Compound	Space group	System	Functional	Remark	Result	lab value
cubic HfCuRhIn	No. 216	-	PBEsol	-	Debye temperature from elastic wave velocities 257.2 K	-
tetragonal Ga4BSb5	No. 82	-	PBEsol	without LO-TO splitting	top zone-centre optical mode 515 cm-1	-
monoclinic Ag4HfTe3S	No. 8	-	HSE06	-	formation energy per atom -0.49 eV/atom	-
rhombohedral Hg2Zn3Se4Te	No. 160	biaxially strained by -0.5% in the (0001) plane	PBEsol	-	energy difference ΔE with respect to the unstrained lattice 0.392 meV atom⁻¹; ⟨σ_∥⟩ (tension positive) -0.479 GPa	-
NbRuAl	Cmcm	-	MACE-MPA-0 (machine-learned potential)	-	frequency of the lowest Γ-point optical mode (negative values denote imaginary frequencies) 84.94 cm-1	-
monoclinic GeBiTe2Se	No. 5	biaxially strained by -1% in the (001) plane	HSE06+D3(BJ)	-	frequency of the lowest Γ-point optical mode (negative values denote imaginary frequencies) 20.97 cm-1	-
tetragonal Zn2AuCu	No. 123	-	HSE06	-	DOS near E_F (about ±0.2 eV) 0.199 states/eV per atom; mean Fermi speed 14.64 10⁵ m/s	-
cubic WPdNi4	No. 216	-	SevenNet-0 (machine-learned potential)	-	formation energy per atom -0.09 eV/atom	-
tetragonal HfTi5C3N3	No. 99	-	PET-MAD-S 1.6 (machine-learned potential)	-	c44 147.3 GPa; Poisson's ratio (Hill) 0.223; longitudinal sound speed in the polycrystalline material 8.457 km s⁻¹; polycrystalline transverse sound velocity 5.049 km s⁻¹; Debye temperature from elastic wave velocities 764.2 K	-
1T-TaSe2	-	-1% uniaxial deformation along [1-100]	PBEsol	-	theoretical electronic band gap 0.00 eV	unstrained TaSe2 (phase not stated): band gap = 0 eV (a metal, no gap)
rhombohedral BaPtZnIn	No. 160	+0.75% uniaxial deformation along [0001]	PBEsol	-	cell volume per atom 25.9 A^3/atom	-
orthorhombic Si2Te	No. 63	at 4 GPa	SCAN+rVV10	-	DOS near E_F (about ±0.2 eV) 0.161 states/eV per atom	-
rhombohedral AlTe	No. 166	biaxially strained by -1.5% in the (0001) plane	PET-OMat-S+D3(BJ) (machine-learned potential)	-	cell volume per atom 29.9 A^3/atom	-
orthorhombic TiGaSi	No. 63	-	HISS	-	DOS near E_F (about ±0.2 eV) 0.303 states/eV per atom; polycrystalline shear modulus in the Voigt-Reuss-Hill approximation 104.7 GPa; Hill Young's modulus E_H 251.0 GPa; Poisson's ratio (Hill) 0.199; longitudinal sound speed in the polycrystalline material 7.106 km s⁻¹; polycrystalline transverse sound velocity 4.354 km s⁻¹	-
Ti2SSe3	C2/m	-	rVV10	-	frequency of the lowest Γ-point optical mode (negative values denote imaginary frequencies) -55.66 cm-1	-
monoclinic NaLiZnPbSe4	No. 7	-	vdW-DF3-opt2	-	cell volume per atom 27.7 A^3/atom	-
V3S5Se	P3m1	-	optPBE-vdW	-	formation energy per atom -0.97 eV/atom	-
InGaSb2	P3m1	-	PET-OMAD-S (machine-learned potential)	-	compression modulus 44 GPa	-
orthorhombic Ba2Co2RhAuB4	No. 21	-	PET-OMat-S (machine-learned potential)	-	formation energy per atom -0.13 eV/atom	-
tetragonal La2O2ClI	No. 99	-	AM05	-	theoretical electronic band gap 3.41 eV	-
rhombohedral BaIr2Ni	No. 160	-	HISS	-	cell volume per atom 22.1 A^3/atom	-
Cd3Zn2STe4	Cm	-3.6% biaxial strain in the (010) plane, other dimensions held	Stillinger-Weber (force field)	-	energy difference ΔE with respect to the unstrained lattice 30.83 meV atom⁻¹; ⟨σ_∥⟩ (tension positive) -5.051 GPa	-
monoclinic ordered Pt3Si0.5Ge1.5	No. 12	-0.8% uniaxial deformation along [100]	r2SCAN	-	unit cell dimension a 12.20 Å; lattice constant b 3.383 Å; c-axis length 7.667 Å; ρ_calc 14.87 g/cc; mean nearest-neighbour (NN) spacing 2.556 Å; shortest Ge nearest-neighbour distance 2.545 Å	-
InMnGaF6	P312	-	PET-OMat-S (machine-learned potential)	-	c44 9.78 GPa; Poisson's ratio (Hill) 0.337; longitudinal sound speed in the polycrystalline material 3.589 km s⁻¹; polycrystalline transverse sound velocity 1.780 km s⁻¹; Debye temperature from elastic wave velocities 229.8 K	-